{"formula": "ZnGa2SnAs4", "sg": "I-42m", "xc": "r2SCAN+rVV10", "shear modulus [GPa]": 41, "Young's modulus [GPa]": 103}
{"formula": "CaNi3P2", "sg": "C2/m", "xc": "r2SCAN", "shear modulus [GPa]": 79, "Young's modulus [GPa]": 200}
{"formula": "SmGaSb2", "sg": "C222_1", "xc": "r2SCAN+rVV10", "shear modulus [GPa]": 40, "Young's modulus [GPa]": 101}
{"formula": "GaAl2Sb3", "sg": "Cc", "xc": "r2SCAN+rVV10", "shear modulus [GPa]": 33, "Young's modulus [GPa]": 83}
{"formula": "HfVB4", "sg": "P6/mmm", "xc": "PBEsol", "shear modulus [GPa]": 249, "Young's modulus [GPa]": 575}
{"formula": "InSb2Se3", "sg": "P-3m1", "xc": "r2SCAN+rVV10", "shear modulus [GPa]": 11, "Young's modulus [GPa]": 31}
{"formula": "RbLi6TaO6", "sg": "R-3m", "xc": "r2SCAN", "shear modulus [GPa]": 63, "Young's modulus [GPa]": 158}
{"formula": "TmCu4Al7O16", "sg": "P2/m", "xc": "r2SCAN+U", "shear modulus [GPa]": 78, "Young's modulus [GPa]": 206}
{"formula": "Cu7Si", "sg": "P-6m2", "xc": "r2SCAN", "shear modulus [GPa]": 56, "Young's modulus [GPa]": 150}
{"formula": "Cu2CrS4", "sg": "P-42m", "xc": "r2SCAN+rVV10", "shear modulus [GPa]": 19, "Young's modulus [GPa]": 47}
{"formula": "Ba24Zr5MoO36", "sg": "P-3", "xc": "r2SCAN", "shear modulus [GPa]": 39, "Young's modulus [GPa]": 100}
{"formula": "La9Ni5O19", "sg": "Fmm2", "xc": "r2SCAN+U", "shear modulus [GPa]": 60, "Young's modulus [GPa]": 157}
{"formula": "Ta2NbOs", "sg": "Fm-3m", "xc": "r2SCAN", "shear modulus [GPa]": 109, "Young's modulus [GPa]": 286}
{"formula": "Ca12OsV7O32", "sg": "P1", "xc": "r2SCAN", "shear modulus [GPa]": 34, "Young's modulus [GPa]": 91}
{"formula": "Ta5Mo4Mn", "sg": "P4/mmm", "xc": "r2SCAN", "shear modulus [GPa]": 89, "Young's modulus [GPa]": 239}
{"formula": "Sr4Bi2O", "sg": "I4/mmm", "xc": "r2SCAN+rVV10", "shear modulus [GPa]": 30, "Young's modulus [GPa]": 72}